DFT results

RPBE predicts that the (001) surface of Sr2IrO5 (space group Pnma) (remark: relaxed again to a volume 8% larger than its try's) has an adsorption energy of O by RPBE of 2.50 eV, an adsorption energy of Cl by RPBE of -0.05 eV and an adsorption energy of O less that of Cl by RPBE of 2.55 eV. RPBE predicts that PtSe (space group P42/mmc) has an adsorption energy of O by RPBE of 2.09 eV.